First-principles data

RbKAu$_{2}$SeS (Amm2) by rev-vdW-DF2 → mean electron effective mass 0.40 m_e
Na$_{4}$Be$_{4}$As$_{3}$P (Imm2) by PBEsol (remark: doubtful) → mean electron effective mass 0.55 m_e
Al$_{2}$Tl$_{2}$OSe$_{3}$ (P3m1) by HSE06 → mean electron effective mass 0.28 m_e
CaAl2Se4 (I422) by LDA → mean electron effective mass 0.36 m_e
Be2HgZnSe4 (P3m1) by MGGAC → mean electron effective mass 0.24 m_e
Sr$_{6}$Te$_{3}$S$_{2}$Se (C2) by optB88-vdW (remark: doubtful) → mean electron effective mass 0.36 m_e
Tl2NaIrF6 (Fm-3m) by MN15-L → mean electron effective mass 0.48 m_e
PbCd$_{3}$Se$_{2}$S$_{2}$ (C2) by LDA → mean electron effective mass 0.48 m_e
In$_{2}$Al$_{4}$P$_{5}$Sb (P3m1) by r2SCAN → mean electron effective mass 0.37 m_e
Cs$_{4}$KF$_{5}$ (I4) by PBEsol → mean electron effective mass 0.42 m_e
Zr$_{2}$SnS$_{3}$Se$_{3}$ (P3m1) by HLE17 → mean electron effective mass 0.59 m_e
Na$_{2}$MoO$_{2}$S$_{2}$ (C2/c) by PBEsol (remark: doubtful: it relaxed to a cell whose proportions differ from the given one's by over 8%) → mean electron effective mass 1.06 m_e
Au$_{6}$As$_{2}$O$_{6}$SeS (R3) by rMS-RPBEl (remark: doubtful) → mean electron effective mass 0.93 m_e
MgBeC4 (Cmmm) by SCAN → mean electron effective mass 0.41 m_e
AlSiS$_{3}$ (P-31m) by PBEsol → mean electron effective mass 0.43 m_e
BeZn3SeTe2S (Pmm2) by r²SCAN+D3(BJ) → mean electron effective mass 0.21 m_e
HfSnPtSeS$_{5}$ (P1) by rVV10 → mean electron effective mass 0.62 m_e
Al$_{2}$GaPO$_{7}$ (Cm) by PBEsol → mean electron effective mass 0.42 m_e
CsTlZrBr$_{6}$ (R3) by rVV10 → mean electron effective mass 1.71 m_e
Mg$_{3}$CdZn$_{4}$Te$_{8}$ (P3m1) by PBEsol → mean electron effective mass 0.10 m_e
SiTeS (Ima2) by r²SCAN+D4 → mean electron effective mass 0.55 m_e
RbYIn2I6 (R3) by PBEsol (remark: doubtful) → mean electron effective mass 1.76 m_e
TeSe$_{3}$O$_{8}$ (C2) by MS-B86bl → mean electron effective mass 1.07 m_e
ScIn2N3 (Imm2) by vdW-DF-C09 → mean electron effective mass 0.26 m_e